Ca3ZnAl3Sn2 [P-62m] | HSE06 | calculated band gap Eg 0.0 eV
double perovskite Sc2MnNiO6(010) slab, 5.3 Å thick film | HSE06 (remark: not the ground state) | calculated band gap Eg 2.9 eV